Simulation summary

| compound | symmetry | case | functional | indium-115 quadrupole coupling constant eQV_zz/h [MHz] | quadrupole asymmetry parameter | net unpaired spin inside the atomic Voronoi polyhedron [electrons] | atomic s spin population ρ_s (PAW sphere) [electrons] | site-projected net spin of p character (PAW sphere) [electrons] | d-orbital spin population in the atom's PAW sphere [electrons] |
|---|---|---|---|---|---|---|---|---|---|
| bixbyite In2O3 | Ia-3 | C on O's site next to Ti on In's site, charge +2, spin 1/2, on the In site with 6 O at a mean 2.19 Å, about C1 symmetry, nucleus: In with 5 O at 2.13 to 2.22 Å and 1 C at 2.46 Å, 2.46 Å from the atom with the most spin | HSE06 hybrid DFT | 140 | 0.71 | 0.048 | 0.012 | 0.021 | 0.010 |